Simulation summary

Crystal; Case; Functional; Remark; Substitution energy [eV]
wurtz-stannite GaCd2AgS4; Ni dopant on a Ga site, 1 out of 4; r²SCAN+rVV10; doubtful: it includes the strain energy of another functional's geometry; 2.21